Calculated properties

rhombohedral CaSi₂ [R3̄m, #166], Ca-rich by 0.2 at.% | PBEsol + dilute-defect thermodynamics (remark: the same calculation in r2SCAN missed its lab check on diffusion in compounds) | effective Ea of diffusion by the Ca vacancy mechanism at 300 °C, basal plane, sum of formation and migration energies 3.74 eV | effective Ea of diffusion by the Si vacancy mechanism at 300 °C, basal plane, sum of formation and migration energies 0.35 eV | in-plane (⟂ c) effective diffusion activation energy at 300 °C, divacancy mechanism, including formation and migration terms 3.58 eV | in-plane (basal) effective diffusion activation energy for interstitial Ca at 300 °C, sum of formation and migration energies 2.65 eV | in-plane (basal) effective diffusion activation energy for interstitial Si at 300 °C, sum of formation and migration energies 2.61 eV